{"formula": "FeAl3Si2", "sg": "Pbcn", "case": "Zn on the Fe site, 12.5% Zn-doped", "xc": "r²SCAN", "lattice parameter a [Å]": 6.022, "unit-cell parameter b [Å]": 6.021, "c [Å]": 9.559, "average of the 10 shortest interatomic distances from the doping site [Å]": 2.608, "change in cell volume per atom [%]": 1.576}
{"formula": "Ti2C", "sg": "I4_1/amd", "case": "Gd on the Ti site, on 1 of 16 sublattice sites", "xc": "r2SCAN+SOC", "D(E) averaged from about 0.4 eV below to about 0.4 eV above EF [states/eV per atom]": 0.524, "cell spin magnetic moment [μB]": 7.426, "maximum spin magnetic moment on a single atom [μB]": 6.866, "maximum on-site orbital magnetic moment (absolute value) [μB]": 0.017}
{"formula": "Ba2Ag4SnGe3", "sg": "P-4m2", "case": "neutral Ag-site vacancy (site 3 of 3), periodic cell with 40 atoms", "xc": "HSE06", "D(E) averaged from about 0.4 eV below to about 0.4 eV above EF [states/eV per atom]": 0.417}
{"formula": "In5AlP4Sb2", "sg": "P1", "case": "Ru on the In site (site 1 of 5), on 1 of 20 sublattice sites", "xc": "PBEsol", "calculated gap between the highest occupied and lowest unoccupied levels [eV]": 0.000}
{"formula": "Li3YAs2", "sg": "P-3m1", "case": "(10-10) surface, 10.9 Å film", "xc": "r2SCAN+SOC", "ionisation energy [eV]": 4.0}
{"formula": "Ti4GeSi", "sg": "P4/mcc", "case": "(101) slab, t_film = 5.8 Å", "xc": "r2SCAN+SOC", "D(E) averaged from about 0.2 eV below to about 0.2 eV above EF [states/eV per atom]": 0.858}
{"formula": "RhCo", "sg": "I4_1/amd", "case": "(100) slab, t_film = 5.4 Å", "xc": "HSE06", "remark": "doubtful", "work function Φ [eV]": 4.4}
{"formula": "FeCo2Pd3", "sg": "Cm", "xc": "PBEsol", "atomic volume [Å³/atom]": 13}